Computed values

With r²SCAN, we obtain for orthorhombic Fr₃OsH₇ in Fmm2 an electron band mass of 0.38 m₀.